{"compound": "ThCu₂Ge₂", "space_group": "I4/mmm", "method": "DFT (r2SCAN)", "g(EF) [per eV per atom]": 0.31}